First-principles data

Task: estimate the PBEsol result for At3Cs2K [No. 164] (cell parameters taken from Rb2KAt3).
Answer: lowest optical phonon at the zone centre (negative if imaginary) 35.87 cm⁻¹, mean electronic relative permittivity 3.416, long-wavelength refractive index (mean over directions) 1.848 and birefringence (extraordinary less ordinary index) 0.012

Q: What does PET-OMat-S (machine-learned potential) give for AgAlCu2 [No. 25] (remark: without LO-TO splitting)?
A: The top optical phonon is 268 cm⁻¹.

Q: What does WC give for Hf3InN [Pmmm]?
A: The volume is 17.7 Å³ per atom.

Task: estimate the HSEsol result for Os2SnTi [No. 225].
Answer: theoretical smallest direct gap 1.347 eV, shear modulus (Hill average) 154.1 GPa, Young's modulus (Hill average) 390.9 GPa, elastic constant C11 472.4 GPa, elastic constant C12 185.8 GPa and elastic constant C44 161.8 GPa